First-principles data

Task: estimate the HSE06 result for HgAgNa₂F₇ (No. 74).
Answer: average volume per atom 14.9 Å^3/atom

Q: What does r2SCAN+rVV10 give for VCuCl₃ (No. 176)?
A: The magnetic moment per atom is 0.00 μB per atom.

Q: What does r2SCAN give for Co₂SiP (No. 14)?
A: The calculated band gap Eg is 0.00 eV.

Q: What does r2SCAN give for ScKO₂ (No. 122)?
A: The magnetic moment per atom is 0.00 μB per atom.

Task: estimate the r2SCAN result for YCuIn (P-62m) (no spin).
Answer: formation energy -0.50 eV atom⁻¹

Q: What does PBEsol give for cubic Laves phase Be₂Ti (compare: elements)?
A: The GGA-PBEsol atomic volume is 10.82 Å^3/atom, the PBEsol formation energy is -0.186 eV atom⁻¹ and the highest PBEsol on-site magnetic moment is 0.72 μB.

Q: What does r2SCAN give for CdSrSi (No. 194)?
A: The average volume per atom is 26.6 Å^3/atom.

Q: What does r2SCAN give for LaPtAs (P63/mmc)?
A: The average volume per atom is 22.6 Å^3/atom.

Q: What does r2SCAN give for PtMnSi (No. 62)?
A: The density is 10.63 g/cm^3, the formation energy ΔEcp relative to the most competing phases is -65 meV atom⁻¹, the cohesive energy of the solid is 5.19 eV atom⁻¹ and the electronic density of states at the Fermi level N(EF) is 0.40 per eV per atom.

Q: What does r2SCAN fit to orders give for OsTl₃O₅ (No. 51) (transition: Néel)?
A: The Weiss temperature θ from a fit to spin-configuration energies is -47 K and the magnon bandwidth from energy mapping is 52 meV.

Task: estimate the r2SCAN result for Ga₅FeLu (No. 123) (treated as non-magnetic).
Answer: density 8.35 g/cm^3, cohesive energy of the solid 3.64 eV atom⁻¹ and electronic density of states at the Fermi level N(EF) 0.424 per eV per atom

Q: What does r2SCAN give for GaPtU (No. 189)?
A: The density is 13.97 g/cm^3, the formation energy ΔEcp relative to the most competing phases is -84 meV atom⁻¹, the cohesive energy of the solid is 5.51 eV atom⁻¹ and the electronic density of states at the Fermi level N(EF) is 0.60 per eV per atom.